Simulation summary

Q: What does r2SCAN give for YSn2 (Cmcm)?
A: The C44 is 43.2 GPa, the C55 is 64.6 GPa and the C66 is 40.3 GPa.